DFT results

With r²SCAN+D3(BJ), we obtain for C4Cl6 (C2/m) a me* of 1.73 m0.

Calculations on KHTeO3 (P-1) with r²SCAN yield a me* of 1.09 m0.

With AM05, we obtain for Li2AgF3 (P-3m1) a me* of 1.03 m0.

With rVV10, we obtain for C4H3RuO4P (Cc) (remark: doubtful) a me* of 4.62 m0.

With HSE, we obtain for Ba2SiSSe3 (P21/m) a me* of 0.80 m0.

With HSE12, we obtain for SrAg2SiO3Se (P1) a me* of 0.28 m0.

Calculations on K2CuC2O6 (Fdd2) (at 6 GPa) with GGA-PBEsol (remark: doubtful) yield a me* of 8.78 m0.

With GGA-PBEsol, we obtain for HgF2 (mercury difluoride) (P42/mnm) a me* of 0.39 m0.

With rVV10, we obtain for C10H8I2N2Pt (C2/c) (remark: doubtful) a me* of 2.73 m0.

Calculations on C4H7I2NS2 (Cc) (at 2.5 GPa) with rVV10 (remark: doubtful) yield a me* of 7.30 m0.

Calculations on Ba5As2OTe (P4/mmm) with r²SCAN yield a me* of 0.33 m0.

Calculations on Sc3InAlN5 (R3m) (+1.5% biaxial strain in the (10-10) plane) with GGA-PBEsol (remark: doubtful) yield a me* of 0.45 m0.

With mBJ, we obtain for SnGe2SiO8 (Cmmm) a me* of 0.33 m0.

Calculations on Pb2STe (I-42d) with mTASK yield a me* of 0.54 m0.

With r²SCAN, we obtain for Li5HF4 (R-3m) (+3% biaxial strain in the (0001) plane) a me* of 0.75 m0.

Calculations on NaCaIrH6 (P4/nmm) (+1.6% biaxial strain in the (001) plane, other dimensions held) with r²SCAN yield a me* of 0.54 m0.

With r²SCAN+D3(BJ), we obtain for Mo3S4Se2 (Cm) (+3% biaxial strain in the (001) plane) (remark: doubtful) a me* of 0.66 m0.

Calculations on Al4As3Sb (I212121) with GGA-PBEsol yield a me* of 0.32 m0.

With r²SCAN+D3(BJ), we obtain for Hf2Ti2SnS10 (C2/m) (+2.4% biaxial strain in the (100) plane, other dimensions held) a me* of 0.85 m0.

Calculations on Al2SeS (P-6m2) with DFT-LDA yield a me* of 0.48 m0.

With PBEsol+D3(BJ), we obtain for Si2C3 (C2/m) (-1% uniaxial strain along [100]) a me* of 0.58 m0.

With rVV10, we obtain for C16H10ZnN4S4 (C2) (-1% biaxial strain in the (010) plane) (remark: doubtful) a me* of 2.24 m0.

With HISS, we obtain for C10H6B2F4N4 (C2/m) (at 2 GPa) a me* of 3.08 m0.

With HSE06+D3, we obtain for H6SeSBr2 (R3m) a me* of 0.35 m0.

Calculations on BaSrHfS4 (Cmmm) (-0.5% biaxial strain in the (001) plane) with GGA-PBEsol (remark: doubtful) yield a me* of 0.23 m0.

Calculations on Y3GaAl3P7 (R3m) with r²SCAN yield a me* of 1.45 m0.

With HSE06+D3(BJ), we obtain for C16F8I2 (P21/c) (at 4 GPa) a me* of 1.98 m0.

With r²SCAN, we obtain for Cd2GeSiN4 (I-42m) (on the lattice of Zn2GeSiN4) a me* of 0.26 m0.

Calculations on C5H5FIN (P21/m) with rVV10 (remark: doubtful) yield a me* of 2.02 m0.

With HLE17, we obtain for C28H22O2S4 (P21/c) a me* of 3.92 m0.

Calculations on SrTa2As2O11 (Cm) with r²SCAN yield a me* of 0.87 m0.

Calculations on CaSbTe3 (R-3) with rev-vdW-DF2 yield a me* of 0.60 m0.